## β′-MoO3 (P21/c), Zr substituting for Mo (site 2 of 2), 1 in 8
DFT (LDA) results
remark: doubtful: it includes the strain energy of another functional's geometry
energy of substitution: 0.51 eV

## Sc4Ge2O (I4/mmm), Al substituting for Ge, 1 in 10
DFT-PBEsol results
energy of substitution: 1.37 eV

## Ag2AlTeSe4 (P1), Si substituting for Al, 1 in 4
DFT-r2SCAN results
energy of substitution: 0.70 eV

## TaNbCAs (P-3m1), point defect Ge_As, 1 in 8
rMS-RPBEl results
remark: doubtful: it includes the strain energy of another functional's geometry
energy of substitution: 0.43 eV